First-principles data

Compound & Case & Functional & Nearest-neighbour C–F distance, charge state +2 [Å] & Nearest-neighbour C–F distance, charge state +1 [Å] & Nearest-neighbour C–F distance, charge state 0 [Å] & Nearest-neighbour C–F distance, charge state -1 [Å] & Nearest-neighbour C–F distance, charge state -2 [Å] \\
\hline
alpha-AlF$_{3}$ & point defect C$_{\mathrm{i}}$ & DD-RSH-CAM & 1.31 & 1.19 & 1.28 & 1.39 & 1.70 \\